Hg(NO3)I (Pnma, #62) by r2SCAN+rVV10 shifted to the HSE06 gap -> refractive index at long wavelengths 1.98, electronic permittivity 3.91, refractive index at 589 nm 2.05, birefringence at long wavelengths 0.142, birefringence at 589 nm 0.170, Abbe number 18
Rb2La2CeO6 (C2/m) by r2SCAN shifted to the HSE06 gap -> refractive index at long wavelengths 1.80, electronic permittivity 3.25, refractive index at 589 nm 1.84, birefringence at long wavelengths 0.137, birefringence at 589 nm 0.151, Abbe number 33
C12H20N4O12P4 (P-1) by r2SCAN+rVV10 shifted to the HSE06 gap -> refractive index at long wavelengths 1.64, electronic permittivity 2.69, refractive index at 589 nm 1.66, birefringence at long wavelengths 0.195, birefringence at 589 nm 0.213, Abbe number 41
SrPbTe2 (P4/mmm, #123) by r2SCAN shifted to the HSE06 gap + SOC -> refractive index at long wavelengths 3.90, electronic permittivity 15.2, refractive index at 589 nm 4.33, birefringence at long wavelengths 0.244, birefringence at 589 nm 0.010, onset of direct absorption at 1 per μm 0.65 eV
Am2O2(CO3) (Cmcm, #63) by r2SCAN shifted to the HSE06 gap -> refractive index at long wavelengths 2.01, electronic permittivity 4.05, refractive index at 589 nm 2.09, birefringence at long wavelengths 0.149, birefringence at 589 nm 0.181, Abbe number 11
HoLu2N3 (P-3m1, #164) by r2SCAN shifted to the HSE06 gap -> refractive index at long wavelengths 3.02, electronic permittivity 9.13, refractive index at 589 nm 3.14, birefringence at long wavelengths 0.005, birefringence at 589 nm 0.005, onset of direct absorption at 1 per μm 1.50 eV
EuScSi2O7 (C2) by r2SCAN shifted to the HSE06 gap -> refractive index at long wavelengths 1.74, electronic permittivity 3.04, refractive index at 589 nm 1.77, birefringence at long wavelengths 0.075, birefringence at 589 nm 0.087, Abbe number 29
Ba2Gd2O5 (P4mm, #99) by r2SCAN shifted to the HSE06 gap -> refractive index at long wavelengths 1.94, electronic permittivity 3.75, refractive index at 589 nm 1.98, birefringence at long wavelengths 0.022, birefringence at 589 nm 0.027, Abbe number 33
C14H8N6O2 (P2_1/c, #14) by r2SCAN+rVV10 shifted to the HSE06 gap -> refractive index at long wavelengths 1.98, electronic permittivity 3.94, refractive index at 589 nm 2.16, birefringence at long wavelengths 0.167, birefringence at 589 nm 0.188, onset of direct absorption at 1 per μm 2.61 eV
Li2CO3 (P6_3/mcm, #193) by r2SCAN shifted to the HSE06 gap -> refractive index at long wavelengths 1.63, electronic permittivity 2.64, refractive index at 589 nm 1.64, birefringence at long wavelengths 0.169, birefringence at 589 nm 0.178, Abbe number 73; vs measured: Li2CO3 (monoclinic, C2/c): refractive index 1.43 (at 589 nm, lower of two listed values)
Ba2NbO(PO4)2F (P2_1, #4) by r2SCAN shifted to the HSE06 gap -> refractive index at long wavelengths 1.72, electronic permittivity 2.96, refractive index at 589 nm 1.74, birefringence at long wavelengths 0.041, birefringence at 589 nm 0.042, Abbe number 43
NaS2 (I-42d, #122) by r2SCAN shifted to the HSE06 gap -> refractive index at long wavelengths 2.11, electronic permittivity 4.47, refractive index at 589 nm 2.23, birefringence at long wavelengths 0.225, birefringence at 589 nm 0.278, Abbe number 13